According to EAM (force field), Ta4Co7Ag in R-3m (-3% uniaxial strain along [1-100], other dimensions held) has a strain energy of 11.18 meV atom⁻¹ and a uniaxial stress (tension positive) of -9.033 GPa.
According to LDA, WC-type TaC has a DOS near E_F (about ±0.2 eV) of 0.790 states/eV per atom and a Fermi velocity averaged over the Fermi surface of 3.834 10⁵ m/s.